First-principles data

| crystal | case | functional | remark | vertical level above valence band of monolayer WS2 (charge 0 to +1) [eV] | relaxation energy after the vertical transition (charge 0 to +1) [eV] | mass-weighted displacement ΔQ between the charge states (+1/0) [amu^½ Å] |
|---|---|---|---|---|---|---|
| an O vacancy near the interface of amorphous HfO2 on monolayer WS2 | 5.1 Å into the amorphous HfO2 from interface 2, at a site bonded to 3 Hf | HSE06+D3(BJ) | one site in one model; one charge is only metastable; this method missed its lab check | 1.36 | 0.99 | 4.3 |